{"compound": "InPt", "space_group": "C2/m", "system": "calculated at 300 K", "method": "r2SCAN", "remark": "metallic, and in good metals electrons carry most of the heat; the lattice part leaves out scattering by electrons, so may be too high", "lattice thermal conductivity κL in the a direction [W/mK]": 1.3, "b-axis lattice thermal conductivity [W/mK]": 1.6, "lattice thermal conductivity along the c axis [W/mK]": 1.2}
{"compound": "rhombohedral C3S", "space_group": "R3m", "method": "r2SCAN", "highest polar LO phonon frequency [cm⁻¹]": 1038}